DFT results

Within optB88-vdW//rev-vdW-DF2, the conversion of adsorbed CCHCH(O)CHCHC and adsorbed oxygen into adsorbed CCHCHC(O)CHC and adsorbed OH on Ru(10-15) (remark: the same calculation in rev-vdW-DF2 missed its lab check; a much lower path may exist) is found to have a ΔE‡ from the separately adsorbed reactants of 2.15 eV.